Task: estimate the rev-vdW-DF2 result for solid Fe(tBu-amd)2 (molecular crystal, space group Aea2, 2 formula units per primitive cell).
Answer: average iron–nitrogen bond length 2.014 Å, shortest nonbonded H...H distance between molecules 2.14 Å, closest intermolecular C···H contact 2.84 Å and shortest nonbonded C...C distance between molecules 3.61 Å